DFT results

## tetragonal AlZn2AgS4 (space group I-42m)
r2SCAN+D3(BJ) results
electron effective mass m*: 0.22 mₑ

## RbMgScCl6 (space group P312)
DFT (PBEsol) results
remark: doubtful
electron effective mass m*: 4.25 mₑ

## monoclinic GaAlCa3As4 (space group C2)
MGGAC results
electron effective mass m*: 0.56 mₑ

## tetragonal GaCd2LiS4 (space group I-42m)
PBEsol+D3 results
electron effective mass m*: 0.20 mₑ

## Al6As5Sb (space group P-4m2)
r2SCAN meta-GGA results
remark: doubtful
electron effective mass m*: 0.30 mₑ

## orthorhombic Mg3SnSeTe3 (space group Pmm2)
r2SCAN+rVV10 results
electron effective mass m*: 0.47 mₑ

## orthorhombic TaSr2NO3 (space group Cmcm)
r2SCAN meta-GGA results
remark: doubtful
electron effective mass m*: 0.31 mₑ

## tetragonal Li4MgP2 (space group P4_2/mnm)
r2SCAN+D3(BJ) results
electron effective mass m*: 1.06 mₑ

## rhombohedral MgCaTe2 (space group R-3m)
DFT (PBEsol) results
electron effective mass m*: 0.33 mₑ

## monoclinic Ga2CaS2Te2 (space group C2)
AK13 results
electron effective mass m*: 0.85 mₑ

## tetragonal MoLu2O6 (space group I-42m)
TM results
electron effective mass m*: 2.42 mₑ

## trigonal Cu3RbO2 (space group P-3m1)
DFT (PBEsol) results
electron effective mass m*: 1.19 mₑ

## tetragonal SrBaK2Sb2 (space group P-4m2)
r2SCAN meta-GGA results
electron effective mass m*: 0.24 mₑ

## tetragonal ZnBeGe2As4 (space group I-42m)
HSE06 hybrid DFT results
electron effective mass m*: 0.13 mₑ

## triclinic InAlLi2SeS3 (space group P1)
r2SCAN meta-GGA results
electron effective mass m*: 0.37 mₑ

## monoclinic Sn3CdCaO8 (space group Cm)
r2SCAN+rVV10 results
electron effective mass m*: 0.30 mₑ

## trigonal RhLiAg2H6 (space group P-3m1)
DFT (PBEsol) results
electron effective mass m*: 0.48 mₑ

## Ca2Al2O5 (space group Fmmm)
DFT (PBEsol) results
electron effective mass m*: 0.45 mₑ

## orthorhombic SnIrCuS4 (space group Imma)
r2SCAN meta-GGA results
electron effective mass m*: 0.45 mₑ

## La2VAsO8 (space group I-4m2)
PBEsol+U results
electron effective mass m*: 2.20 mₑ

## Zn2SiO4 (space group Cmmm)
DFT (PBEsol) results
electron effective mass m*: 0.26 mₑ

## BaTa2As2O11 (space group R-3m)
r2SCAN+D3(BJ) results
electron effective mass m*: 0.70 mₑ

## tetragonal Mg2Be2STe3 (space group P-4m2)
DFT-LDA results
electron effective mass m*: 0.20 mₑ

## orthorhombic ordered Rb0.6Li0.4I (space group Immm)
r2SCAN+D3(BJ) results
electron effective mass m*: 0.32 mₑ

## cubic NbYO4 (space group F-43m)
HSE06 hybrid DFT results
electron effective mass m*: 0.74 mₑ

## Mg4CdZnSe6 (space group P2/m)
DFT (PBEsol) results
electron effective mass m*: 0.24 mₑ

## orthorhombic InScY2N4 (space group Cmmm)
SCAN results
electron effective mass m*: 0.31 mₑ

## orthorhombic ZnCd2MgTe4 (space group Amm2)
r2SCAN meta-GGA results
electron effective mass m*: 0.12 mₑ

## YInSe3 (space group Pnma)
r2SCAN meta-GGA results
electron effective mass m*: 0.38 mₑ

## triclinic Bi2Ca2O7 (space group P-1)
PBEsol+U results
electron effective mass m*: 0.29 mₑ

## triclinic InScNa2I4Br2 (space group P-1)
DFT-LDA results
electron effective mass m*: 0.72 mₑ

## Na2PbI4 (space group Cmmm)
TASK results
electron effective mass m*: 0.64 mₑ